* rutile TiO2 supercell (8 formula units) with 2 Sc and 1 Mo substituting for Ti atoms, stress-free Imm2 phase, lowest-energy configuration sampled: r2SCAN+rVV10 (remark: not checked against measurements) effective coordination number of Mo 4.4, largest displacement of Mo from its ideal site 0.32 Å, mean bond length of Sc 2.086 Å, shortest bond of Sc 2.050 Å, effective coordination number of Sc 5.9, largest displacement of Sc from its ideal site 0.12 Å
* Pbcn ZrO2 with 12.5% Mo on the cation sublattice and 6.25% of the cation sites left vacant for charge compensation, cell and ions relaxed to zero stress, single Zr26Mo4O64 SQS cell: r2SCAN+rVV10 effective coordination number of Mo 5.0, mean bond length of Mo 1.871 Å, effective coordination number of Zr 6.0, mean bond length of Zr 2.114 Å, effective coordination number of O 2.7, mean bond length of O 2.058 Å
* monoclinic (P21/c) Hf0.5Zr0.5O2 with Mo on 12.5% of the cation sites and compensating vacancies on 6.25% of the cation sites, stress-free, one quasi-random Zr14Hf12Mo4O64 cell: r2SCAN+rVV10 effective coordination number of Mo 4.5, mean bond length of Mo 1.852 Å, effective coordination number of Hf 6.6, mean bond length of Hf 2.122 Å, effective coordination number of Zr 6.6, mean bond length of Zr 2.129 Å
* monoclinic P21/c phase of HfO2 with 6.25% substitutional Mo on the cation sublattice, compensated by vacancies on 3.12% of the same sublattice, cell and ions relaxed to zero stress, single Hf29Mo2O64 SQS cell: r2SCAN+rVV10 effective coordination number of Mo 4.9, mean bond length of Mo 1.898 Å, effective coordination number of Hf 6.7, mean bond length of Hf 2.123 Å, effective coordination number of O 3.3, mean bond length of O 2.105 Å